DFT results

Os₂Sm [No. 194], (10-11) facet, terminated by a half layer of Os over SmOs by r2SCAN -> directionally averaged tensile surface stress 3.0 N/m
U2O2Cl5 [Cmmm], (010) surface, ending in half a plane of Cl over 2 Cl by r2SCAN -> directionally averaged tensile surface stress 0.0 N/m
Cd4SeS3 [R3m], (11-20) surface, ending in Cd4SeS3 over Cd4SeS3 by r²SCAN+rVV10 -> directionally averaged tensile surface stress 0.2 N/m
CoCs₂F₆Na [No. 12], (100) facet, terminated by Cs over F by r²SCAN+U -> directionally averaged tensile surface stress 0.3 N/m
Ba2IrO4 [I4/mmm], (101) surface, ending in half a plane of O over Ba by r2SCAN -> directionally averaged tensile surface stress 2.0 N/m
Ir3Si [I4/mcm], (110) surface, ending in half a plane of Ir over Ir by r2SCAN -> directionally averaged tensile surface stress 1.6 N/m
Nb₃PbS₆ [No. 193], (10-10) facet, terminated by NbS₂ over PbNbS₂ by r2SCAN -> directionally averaged tensile surface stress 0.0 N/m
CaZn2P2 [P-3m1], (10-11) surface, ending in Zn over P by r2SCAN -> directionally averaged tensile surface stress 0.5 N/m
Ba₂NiO₄ [No. 139], (001) facet, terminated by BaO over NiO₂ by r2SCAN -> directionally averaged tensile surface stress 1.1 N/m
BaBi₂Mn₂ [No. 139], (101) facet, terminated by Bi over Mn by r²SCAN+rVV10 -> directionally averaged tensile surface stress 0.0 N/m
B₄Y [No. 127], (221) facet, terminated by a half layer of B over Y by r2SCAN -> directionally averaged tensile surface stress 1.5 N/m
Ba₄GaO [No. 11], (101) facet, terminated by Ba over Ba and Ga by r2SCAN -> directionally averaged tensile surface stress 0.5 N/m